Calculated properties

N2NbTa (Imm2) (superlattice with a 1 + 1 repeat) was studied in MACE-MPA-0 (machine-learned potential), where its VRH shear modulus G equals 145.1 GPa, its Young's modulus (Voigt–Reuss–Hill average) equals 380.8 GPa, its ω_max(Γ) of the simulation cell equals 508.9 cm-1, its VRH Poisson's ratio equals 0.312, its longitudinal acoustic velocity (polycrystalline average) equals 6.811 km/s and its isotropic aggregate VS equals 3.562 km/s. Within WC, In3GaAl2Sb3As3 (Pmm2) (1 + 1 superlattice) (remark: doubtful: it includes the strain energy of another functional's geometry) is found to have an enthalpy of formation of -0.17 eV atom⁻¹. Within HSE06, wurtzite AlAs (P63mc) is found to have a computed band gap Eg of 2.43 eV. Experiment gives AlAs (F-43m) a band gap of 2.16 eV (298 K). A 2D sheet of BiSbSnTe4 (bilayer, 180° twist, Te on top of Te) was studied in LDA, where its binding energy per unit area between the two layers equals 0.132 J/m^2. Within LDA, WMoSe2S2 (P-6m2) (2 + 2 superlattice) is found to have a V/N of 18.2 Å³/atom. Within r²SCAN, AsC2PV4 (P-6m2) (superlattice with a 1 + 1 repeat) is found to have a density of states within about 0.4 eV of the Fermi energy of 0.486 states/eV per atom. Within r²SCAN, AgAuCs2O2 (C2/m) (superlattice with a 1 + 1 repeat) (remark: doubtful) is found to have a directionally averaged hole effective mass (harmonic mean) of 0.633 mₑ. A 2D sheet of Bi2PbTe4 (two stacked monolayers, same orientation, tellurium above deeper-lying tellurium) was studied in r2SCAN+rVV10, where its electron affinity equals 4.38 eV. vanadium diselenide (P-3m1) was studied in PBE+D3(BJ) (remark: not the ground state), where its cell parameter a equals 3.300 Å, its c-axis length equals 5.979 Å, its ρ equals 6.150 g/cm³, its average nearest-neighbor distance equals 2.473 Å and its average distance between V and its 6 nearest neighbours equals 2.473 Å. When it is measured, a = 3.352, c = 6.104 Å (octahedral, metal-rich sample). Within HSE06, a 2D sheet of SSeW (2L, θ = 180°, S atop Se) (remark: doubtful) is found to have an electron affinity of 3.12 eV. Within r²SCAN, CsHfLaO6Zr (Cm) (superlattice with a 1 + 1 repeat) (remark: doubtful) is found to have an electron band mass of 0.72 mₑ. A 2D sheet of tin(IV) selenide (bilayer, 180° twist, Se on top of Se) was studied in HSE06@PBE, where its valence band maximum below the vacuum level equals 6.44 eV.